{"compound": "monoclinic GaAl7N8", "space_group": "#8", "system": "Mn atom occupying a Ga lattice site, ordered alloy", "method": "hybrid DFT (HSE06)", "minimum Mn–N interatomic distance in charge state -1 [angstrom]": 2.05, "Δr(Mn) from the lattice site, q = -1 [angstrom]": 0.00}
{"compound": "YAl3N4", "space_group": "Cm", "system": "Mn on Al's site, an ordered alloy, on the 2a site with 4 N neighbours at a mean 1.95 Å", "method": "hybrid DFT (HSE06)", "minimum Mn–N interatomic distance in charge state +3 [angstrom]": 1.72, "Δr(Mn) from the lattice site, q = +3 [angstrom]": 0.21, "minimum Mn–N interatomic distance in charge state +1 [angstrom]": 1.78, "Δr(Mn) from the lattice site, q = +1 [angstrom]": 0.06, "minimum Mn–N interatomic distance in charge state 0 [angstrom]": 1.86, "Δr(Mn) from the lattice site, q = 0 [angstrom]": 0.08}
{"compound": "monoclinic Al7BN8", "space_group": "#8", "system": "Mn atom occupying an Al lattice site, ordered compound, not a random alloy, Wyckoff site 4b, 4 × N at d_avg = 1.90 Å", "method": "DD-RSH-CAM", "minimum Mn–N interatomic distance in charge state +3 [angstrom]": 1.77, "Δr(Mn) from the lattice site, q = +3 [angstrom]": 0.12, "minimum Mn–N interatomic distance in charge state +2 [angstrom]": 1.74, "Δr(Mn) from the lattice site, q = +2 [angstrom]": 0.16, "minimum Mn–N interatomic distance in charge state +1 [angstrom]": 1.81, "Δr(Mn) from the lattice site, q = +1 [angstrom]": 0.12}